Computed values

Ag8Mg3Ga4WF28 (Pm); HSE06; calculated band gap 1.0 eV